| Crystal | System | Functional | Remark | +1/0 CTL referenced to the VBM of amorphous InGaZnO4 [eV] |
|---|---|---|---|---|
| substitutional nitrogen (N_O) with additional fluorine near the a-SiO2/a-InGaZnO4 heterointerface | 6.5 Å into the a-InGaZnO4 from interface 1 | HSE | one site in one model; one charge is only metastable; the glass itself may hold the carrier; includes a wider rearrangement of the stack; its depth differs with its charge; this method missed its lab check | 2.75 |